Calculated properties

- Si (Fd-3m), cleavage along a (111) plane doped with In at Si sites, In coverage 1.95 atoms nm⁻² or 1 per 4 primitive 1×1 cells, no net cell charge, cleavage through a 2.36 Å interlayer gap: PBEsol on rescaled r2SCAN geometries (remark: not checked against measurements) change in work of separation per In solute atom vs. the undoped crystal, without surface relaxation -0.76 eV, maximum traction under rigid separation (estimated at the r2SCAN peak-traction opening) 20.0 GPa, relative shift of the maximum traction from the pure-crystal value, estimated at the opening of maximum traction in r2SCAN -6.5 %